* La<sub>3</sub>SnTe<sub>2</sub> (C2/c): r²SCAN+rVV10 Sn 5p electron count per atom (filled states) 3.0, occupied Sn 5p band centre relative to E<sub>F</sub> -1.45 eV, Te 5s electron count per atom (filled states) 1.6, occupied Te 5s band centre relative to E<sub>F</sub> -12.02 eV, Te 5p electron count per atom (filled states) 4.4, occupied Te 5p band centre relative to E<sub>F</sub> -3.75 eV
* Au(SeO3)Br (P-1): r²SCAN+rVV10 Au 5d electron count per atom (filled states) 8.9, Au 5d-band center vs. VBM (occupied states) -3.74 eV, Se 4p electron count per atom (filled states) 2.1, Se 4p-band center vs. VBM (occupied states) -5.30 eV, Br 4p electron count per atom (filled states) 5.3, Br 4p-band center vs. VBM (occupied states) -1.44 eV
* BaSrCeZrO6 (P-1): DFT-r2SCAN Zr 4d electron count per atom (filled states) 1.8, Zr 4d-band center vs. VBM (occupied states) -2.38 eV, O 2p electron count per atom (filled states) 5.0, O 2p-band center vs. VBM (occupied states) -1.36 eV
* Sr6Al7O16 (I-43d): DFT-r2SCAN Al 3p electron count per atom (filled states) 0.7, occupied Al 3p band centre relative to E<sub>F</sub> -7.27 eV, O 2p electron count per atom (filled states) 5.3, occupied O 2p band centre relative to E<sub>F</sub> -6.32 eV
* RbAu3Ga2 (Pnma): DFT-r2SCAN Ga 4p electron count per atom (filled states) 2.5, occupied Ga 4p band centre relative to E<sub>F</sub> -3.78 eV
* Pd6PtZn (P4/mmm): DFT-r2SCAN Pd 4d electron count per atom (filled states) 9.3, occupied Pd 4d band centre relative to E<sub>F</sub> -2.64 eV, Pt 5d electron count per atom (filled states) 9.0, occupied Pt 5d band centre relative to E<sub>F</sub> -2.88 eV, Zn 3d electron count per atom (filled states) 10, occupied Zn 3d band centre relative to E<sub>F</sub> -6.95 eV
* NbCrIr<sub>6</sub> (P-6m2): DFT-r2SCAN Nb 4d electron count per atom (filled states) 4.2, occupied Nb 4d band centre relative to E<sub>F</sub> -3.67 eV, Cr 3d electron count per atom (filled states) 5.0, occupied Cr 3d band centre relative to E<sub>F</sub> -2.51 eV, Ir 5d electron count per atom (filled states) 7.8, occupied Ir 5d band centre relative to E<sub>F</sub> -3.77 eV
* Mg<sub>3</sub>CrTa<sub>3</sub>N<sub>8</sub> (R-3m): DFT-r2SCAN Cr 3d electron count per atom (filled states) 4.4, Cr 3d-band center vs. VBM (occupied states) -2.10 eV, Ta 5d electron count per atom (filled states) 2.7, Ta 5d-band center vs. VBM (occupied states) -4.82 eV, N 2p electron count per atom (filled states) 4.4, N 2p-band center vs. VBM (occupied states) -3.72 eV
* Sc<sub>4</sub>Ga<sub>3</sub>Sn (Pmm2): DFT-r2SCAN Sc 3d electron count per atom (filled states) 1.8, occupied Sc 3d band centre relative to E<sub>F</sub> -1.42 eV, Ga 4s electron count per atom (filled states) 1.2, occupied Ga 4s band centre relative to E<sub>F</sub> -6.32 eV, Ga 4p electron count per atom (filled states) 2.6, occupied Ga 4p band centre relative to E<sub>F</sub> -2.21 eV
* 3R-silver nickelate (R-3m): r²SCAN+U Ag 4d electron count per atom (filled states) 9.6, occupied Ag 4d band centre relative to E<sub>F</sub> -3.99 eV, Ni 3d electron count per atom (filled states) 8.1, occupied Ni 3d band centre relative to E<sub>F</sub> -3.51 eV, O 2p electron count per atom (filled states) 5.0, occupied O 2p band centre relative to E<sub>F</sub> -4.01 eV
* Cs<sub>2</sub>ScGaTe<sub>4</sub> (Fddd): r²SCAN+rVV10 Cs 5p electron count per atom (filled states) 6.0, Cs 5p-band center vs. VBM (occupied states) -8.52 eV, Sc 3d electron count per atom (filled states) 1.7, Sc 3d-band center vs. VBM (occupied states) -1.50 eV, Ga 4s electron count per atom (filled states) 1.1, Ga 4s-band center vs. VBM (occupied states) -6.87 eV
* Ru<sub>2</sub>Ir<sub>3</sub>Zn (P4/mmm): DFT-r2SCAN Ru 4d electron count per atom (filled states) 7.1, occupied Ru 4d band centre relative to E<sub>F</sub> -3.43 eV, Ir 5d electron count per atom (filled states) 7.9, occupied Ir 5d band centre relative to E<sub>F</sub> -3.56 eV, Zn 3d electron count per atom (filled states) 10, occupied Zn 3d band centre relative to E<sub>F</sub> -7.40 eV
* NbNiRuIr (Pmmm): DFT-r2SCAN Nb 4d electron count per atom (filled states) 4.2, occupied Nb 4d band centre relative to E<sub>F</sub> -3.48 eV, Ni 3d electron count per atom (filled states) 8.7, occupied Ni 3d band centre relative to E<sub>F</sub> -2.24 eV, Ru 4d electron count per atom (filled states) 7.3, occupied Ru 4d band centre relative to E<sub>F</sub> -2.88 eV
* La2CoCuAu (Cmcm): DFT-r2SCAN Cu 3d electron count per atom (filled states) 9.7, occupied Cu 3d band centre relative to E<sub>F</sub> -3.10 eV, Au 5d electron count per atom (filled states) 9.6, occupied Au 5d band centre relative to E<sub>F</sub> -5.09 eV
* C10H6F3N (P212121): r²SCAN+rVV10 C 2p electron count per atom (filled states) 2.7, C 2p-band center vs. VBM (occupied states) -4.93 eV, H 1s electron count per atom (filled states) 0.7, H 1s-band center vs. VBM (occupied states) -5.62 eV, N 2p electron count per atom (filled states) 3.6, N 2p-band center vs. VBM (occupied states) -3.17 eV
* C<sub>8</sub>H<sub>11</sub>Cl<sub>3</sub>CuN<sub>4</sub>O<sub>3</sub> (P-1): r²SCAN+rVV10 Cu 3d electron count per atom (filled states) 9.3, Cu 3d-band center vs. VBM (occupied states) -2.02 eV, C 2p electron count per atom (filled states) 2.3, C 2p-band center vs. VBM (occupied states) -5.86 eV, O 2p electron count per atom (filled states) 4.8, O 2p-band center vs. VBM (occupied states) -3.74 eV
* CaMgPt2 (Pmmm): DFT-r2SCAN Pt 5d electron count per atom (filled states) 9.4, occupied Pt 5d band centre relative to E<sub>F</sub> -2.90 eV
* Ca<sub>3</sub>Ni<sub>6</sub>SiB<sub>2</sub> (R-3m): DFT-r2SCAN Ni 3d electron count per atom (filled states) 8.9, occupied Ni 3d band centre relative to E<sub>F</sub> -2.27 eV, Si 3p electron count per atom (filled states) 3.7, occupied Si 3p band centre relative to E<sub>F</sub> -3.05 eV, B 2p electron count per atom (filled states) 2.9, occupied B 2p band centre relative to E<sub>F</sub> -4.28 eV
* K<sub>3</sub>NbTe<sub>4</sub> (I-43m): r²SCAN+rVV10 K 3p electron count per atom (filled states) 6.0, K 3p-band center vs. VBM (occupied states) -13.81 eV, Nb 4d electron count per atom (filled states) 4.0, Nb 4d-band center vs. VBM (occupied states) -1.96 eV, Te 5s electron count per atom (filled states) 1.8, Te 5s-band center vs. VBM (occupied states) -9.97 eV
* RbCrP<sub>2</sub>Se<sub>4</sub>S<sub>3</sub> (C2): r²SCAN+rVV10 Rb 4p electron count per atom (filled states) 6.0, Rb 4p-band center vs. VBM (occupied states) -10.51 eV, Cr 3d electron count per atom (filled states) 4.7, Cr 3d-band center vs. VBM (occupied states) -1.80 eV, P 3p electron count per atom (filled states) 2.9, Se 4p electron count per atom (filled states) 4.5
* CuTaS3 (Pnma): DFT-r2SCAN Cu 3d electron count per atom (filled states) 9.6, Cu 3d-band center vs. VBM (occupied states) -2.45 eV, Ta 5d electron count per atom (filled states) 3.7, S 3p electron count per atom (filled states) 4.6, S 3p-band center vs. VBM (occupied states) -3.31 eV
* V<sub>2</sub>Cl<sub>3</sub>F (C2/m): r²SCAN+U+rVV10 V 3d electron count per atom (filled states) 3.5, V 3d-band center vs. VBM (occupied states) -0.95 eV, Cl 3p electron count per atom (filled states) 5.5, Cl 3p-band center vs. VBM (occupied states) -4.15 eV, F 2p electron count per atom (filled states) 5.7, F 2p-band center vs. VBM (occupied states) -6.05 eV
* Sc<sub>7</sub>Cu<sub>2</sub>Te<sub>2</sub> (Imm2): DFT-r2SCAN Te 5p electron count per atom (filled states) 4.6, occupied Te 5p band centre relative to E<sub>F</sub> -4.37 eV
* Th2CoC (Cmcm): DFT-r2SCAN Th 6d electron count per atom (filled states) 2.7, occupied Th 6d band centre relative to E<sub>F</sub> -2.25 eV, Th 5f electron count per atom (filled states) 0.5, occupied Th 5f band centre relative to E<sub>F</sub> -1.57 eV, Co 3d electron count per atom (filled states) 7.9, occupied Co 3d band centre relative to E<sub>F</sub> -1.56 eV
* Zn2AsBr (I-42d): r²SCAN+rVV10 Zn 3d electron count per atom (filled states) 10, Zn 3d-band center vs. VBM (occupied states) -6.41 eV, As 4s electron count per atom (filled states) 1.8, As 4s-band center vs. VBM (occupied states) -10.15 eV, As 4p electron count per atom (filled states) 4.7, As 4p-band center vs. VBM (occupied states) -1.65 eV
* CsRbNpCl<sub>6</sub> (P-31c): r²SCAN+U Cs 5p electron count per atom (filled states) 6.0, Cs 5p-band center vs. VBM (occupied states) -6.33 eV, Rb 4p electron count per atom (filled states) 6.0, Rb 4p-band center vs. VBM (occupied states) -9.14 eV, Np 6d electron count per atom (filled states) 2.1, Np 5f electron count per atom (filled states) 3.8
* Y<sub>3</sub>GaTe<sub>6</sub> (Cmc2<sub>1</sub>): r²SCAN+rVV10 Y 4d electron count per atom (filled states) 1.8, Ga 4s electron count per atom (filled states) 1.2, Ga 4s-band center vs. VBM (occupied states) -7.11 eV, Ga 4p electron count per atom (filled states) 1.9, Te 5s electron count per atom (filled states) 1.7, Te 5s-band center vs. VBM (occupied states) -10.72 eV
* La6ZrO12 (R-3): DFT-r2SCAN La 5d electron count per atom (filled states) 1.1, occupied La 5d band centre relative to E<sub>F</sub> -1.98 eV, La 4f electron count per atom (filled states) 0.2, occupied La 4f band centre relative to E<sub>F</sub> -1.07 eV, Zr 4d electron count per atom (filled states) 1.7, occupied Zr 4d band centre relative to E<sub>F</sub> -2.30 eV
* GaTi<sub>3</sub>VSe<sub>8</sub> (R3m): DFT-r2SCAN Ga 4s electron count per atom (filled states) 1.1, occupied Ga 4s band centre relative to E<sub>F</sub> -7.98 eV, Ga 4p electron count per atom (filled states) 1.7, Ti 3d electron count per atom (filled states) 2.7, occupied Ti 3d band centre relative to E<sub>F</sub> -2.81 eV, V 3d electron count per atom (filled states) 3.8
* EuCoOSe (P63mc): DFT-r2SCAN Eu 5d electron count per atom (filled states) 1.2, occupied Eu 5d band centre relative to E<sub>F</sub> -4.27 eV, Eu 4f electron count per atom (filled states) 6.7, occupied Eu 4f band centre relative to E<sub>F</sub> -0.34 eV, Co 3d electron count per atom (filled states) 7.5, occupied Co 3d band centre relative to E<sub>F</sub> -2.89 eV
* Nb<sub>5</sub>Ga<sub>2</sub>Sn (Fmmm): DFT-r2SCAN Sn 5s electron count per atom (filled states) 1.2, occupied Sn 5s band centre relative to E<sub>F</sub> -8.35 eV, Sn 5p electron count per atom (filled states) 2.8, occupied Sn 5p band centre relative to E<sub>F</sub> -3.24 eV
* ThCr2Si2-type LaCo<sub>2</sub>Si<sub>2</sub>: DFT-r2SCAN Si 3p electron count per atom (filled states) 2.9, occupied Si 3p band centre relative to E<sub>F</sub> -3.31 eV